First-principles data

| compound | system | method | cleavage energy [J/m2] |
|---|---|---|---|
| β-molybdenum(IV) telluride | freestanding sheet, 1 layer thick | r²SCAN+D3(BJ) | 0.41 |